First-principles data

| Formula | Space group | Case | Theory | Remark | Result |
|---|---|---|---|---|---|
| SiH<sub>3</sub>SiHSiH<sub>2</sub>(ads) → SiH<sub>2</sub>SiH(ads) + SiH<sub>3</sub>(ads) on mixed-terminated (Co/Si) CoSi<sub>2</sub>(110) | - | - | RPBE//rev-vdW-DF2 | the saddle is mainly another motion than the bond's breaking | activation barrier relative to the adsorbed reactant 0.11 eV |
| wurtzite GaN | P63mc | Be on Ga's site next to a vacancy of N, charge 0 | DFT-r2SCAN | such values missed their lab check, which had only other elements | ΔE<sub>B</sub>(Ga 2p) relative to the perfect crystal (initial state, mean of 3 atoms 2.5 Å from the defect centre) 0.47 eV; ΔE<sub>B</sub>(Ga 2p) relative to the perfect crystal (initial state, mean of 3 atoms 3.8 Å from the defect centre) -0.02 eV |
| amorphous multicomponent oxide with In, Ga and Zn cations in a mole ratio of 1:1:2 | - | O atom (bonded to 1 Ga and 2 Zn; 3.06 Å from the defect) at an O vacancy (charge +2; the missing O was bonded to 1 Ga and 3 Zn; nearest metals Zn at 2.2 Å, Zn at 2.3 Å, Zn at 2.3 Å, Ga at 2.7 Å and Zn at 3.2 Å) | DFT-r2SCAN | not checked against measurements; a learned potential made the glass; without the cell's charged background, about 0.2 eV higher per unit of positive charge; with the core hole its sign may differ | initial-state O 1s core-level binding energy shift relative to the O average in the defect-free film 0.00 eV; initial-state chemical shift of the O 1s XPS binding energy from the same atom's defect-free value 0.46 eV |
| oxygen vacancy (V_O) in the vicinity of the β-Ga<sub>2</sub>O<sub>3</sub>(010)/amorphous SiO<sub>2</sub> interface | - | at a depth of 0.4 Å in amorphous SiO<sub>2</sub> from interface 1, with 2 Ga and 1 Si nearest neighbors | DFT-HSE06 | one site in one model; this method missed its lab check | isotropic 69Ga hyperfine parameter at the most spin-polarized atom in charge state +1 5140.8 MHz |